Al2Ga2P3N (Amm2, No. 38), 1 + 1 superlattice | LDA | average distance from Al to the nearest atom: 1.929 angstrom
AlGaNP (Pm, No. 6), 2 + 2 superlattice | PBE | average distance from Al to the nearest atom: 1.963 angstrom | average distance from Ga to the nearest atom: 2.056 angstrom